Simulation summary

## In3GaP4 (#215)
DFT-r2SCAN results
electronic contribution to the dielectric constant from r2SCAN: 9.74

## tetragonal perovskite KNbO3, lattice: 4.022
DFT-r2SCAN results
ω of the softest polar phonon (r²SCAN): -247 cm⁻¹, negative if imaginary
E_nonpolar − E_polar at the lowest polar minimum (r2SCAN): 80.9 meV per formula unit
polarization at the double-well minimum (r2SCAN): 62.2 μC/cm2
r2SCAN effective charge Z* of the polar mode: 12.05 e

## rock-salt EuS (Fm-3m)
DFT-r2SCAN results
maximum atomic magnetic moment μ_max: 6.79 μ_B
μ_0M_s: 1.61 T
unsigned degree of spin polarisation at EF: 87 %
min(E_non-FM) − EFM: 27 meV per magnetic atom
lab value: saturation magnetisation 1.488 T (low temperature, T to 0 K)